{"compound": "Li3PdTl2", "space_group": "P4/mmm", "method": "DFT-r2SCAN", "formation enthalpy [eV/atom]": -0.31}
{"compound": "LaLiSn₂", "space_group": "Cmcm", "method": "DFT-r2SCAN", "formation enthalpy [eV/atom]": -0.71}
{"compound": "BrF₆NO₂", "space_group": "P2/m", "method": "r2SCAN+D4", "formation enthalpy [eV/atom]": -0.81}
{"compound": "β-Li3TaO4", "space_group": "C2/c", "method": "r2SCAN+rVV10", "formation enthalpy [eV/atom]": -2.74}
{"compound": "GaRbSe₂", "space_group": "C2/m", "method": "DFT-r2SCAN", "formation enthalpy [eV/atom]": -1.10}
{"compound": "Bi₂O₆Te", "space_group": "P2₁/c", "method": "r2SCAN+D4", "formation enthalpy [eV/atom]": -1.33}
{"compound": "InLiS₂", "space_group": "Pmc2₁", "method": "HSE06+D3", "formation enthalpy [eV/atom]": -1.10}
{"compound": "CaPbPd", "space_group": "P6̄2m", "method": "DFT-r2SCAN", "formation enthalpy [eV/atom]": -0.69}